Calculated properties

r²SCAN with independent particles and HSE06's gap, at long wavelengths predicts that Ga3 Ge3 H1 Na4 O13 in R3c, No. 161 (gap: HSE06, wavelength: 589, thickness: 500) has a n(0) (IPA) of 1.57 and a zero-frequency birefringence at the independent-particle level of 0.001.
r²SCAN+rVV10 predicts that Cs5YBi4Te10 in C2/m has a ρ_calc of 5.92 g/cm³, a formation energy with respect to competing phases of 2 meV/atom and an energy of cohesion of 3.10 eV atom⁻¹.
r²SCAN+rVV10, against HSE06's band edges gives H at an interstitial site in ordered BeTe₀.₇₅Se₀.₂₅ in I-42m, No. 121 an E_C − E_D of 1.85 eV, an E_A − E_V of 0.89 eV, an energy separation between the deepest defect level and the nearest band edge of 0.89 eV and a formation energy of interstitial H⁺ with the Fermi level at the valence band maximum of 1.47 eV.
r²SCAN+rVV10 predicts that Al1 Gd2 O10 Rb1 Ta2 in P2₁/c, No. 14 has a B_0 of 101 GPa.
DFT-r2SCAN predicts that CmTi₂O₆ in C2/m, No. 12 has an E_f of -3.21 eV atom⁻¹.
r²SCAN+rVV10 gives the CsCd₂F₅·2H₂O(101) surface in Immm, No. 71 a γ_surf of 0.48 J/m2.
r²SCAN+rVV10 gives a neutral Te vacancy in LiSr4BiTe3 in Pnma a M_tot(with vacancy) − M_tot(pristine) of 0.00 Bohr magnetons.
DFT-r2SCAN predicts that Ca2 Mo1 O6 Sr1 in P-1, No. 2 has an ε_elec from r2SCAN of 3.96.
DFT-HSE06 gives Ga7 Ge3 N13 Zn3 in P6₃, No. 173 a calculated min. direct gap of 2.69 eV and a calculated band gap in the presence of spin-orbit coupling of 2.69 eV.
DFT-r2SCAN gives Al1 Be1 Li1 S4 Zn1 in Pc, No. 7 a calculated electronic band gap of 4.10 eV.
DFT-HSE06 predicts that Sc2(NH2)F5 in C2 has a calculated electronic band gap of 6.51 eV.
DFT-r2SCAN predicts that Al7 Cu24 Sc1 in Fm-3m, No. 225 has a calculated electronic band gap of 0.00 eV.
r²SCAN+rVV10 predicts that Nb1 S1 Se1 in P321, No. 150 (remark: the magnetic order is undecided) has a magnetization M of 0.28 μ_B/atom.
DFT-r2SCAN gives LaNi2 in P63/mmc a B_0 of 103 GPa.
DFT-HSE06 predicts that As1 Se3 Y3 in I4₁32, No. 214 has a calculated min. direct gap of 1.16 eV and a calculated band gap in the presence of spin-orbit coupling of 1.03 eV.
DFT-r2SCAN gives Ag1 Bi1 La1 O11 Sb3 in P23, No. 195 a modulus of elasticity in shear of 56 GPa and a modulus of elasticity in tension of 146 GPa.